First-principles data

| crystal | symmetry | functional | remark | ratio of the best direction's lattice thermal conductivity to the worst's at 300 K by the Boltzmann equation in r2SCAN | lattice thermal conductivity in its worst direction at 300 K by the Boltzmann equation in r2SCAN [W/(m K)] | mean lattice thermal conductivity at 300 K by the Boltzmann equation in r2SCAN [W/(m K)] | mean lattice thermal conductivity in r2SCAN at 300 K in grains of 20 nm [W/(m K)] |
|---|---|---|---|---|---|---|---|
| Nd<sub>2</sub>PbO | #129 | Boltzmann equation in r2SCAN | without scattering by electrons; metallic, and in good metals electrons carry most of the heat; the lattice part leaves out scattering by electrons, so may be too high | 2.74 | 4.01 | 8.66 | 3.51 |